Computed values

When AuPd₄Zn₅ (P4/mmm) is calculated with r2SCAN+rVV10, the average DOS within approximately ±0.4 eV of the Fermi level is 0.262 states/eV per atom. When AlB₆Nb₇ (P1̄) (closely spaced dopants) is calculated with DFT-HSE06, the average DOS within approximately ±0.4 eV of the Fermi level is 0.215 states/eV per atom.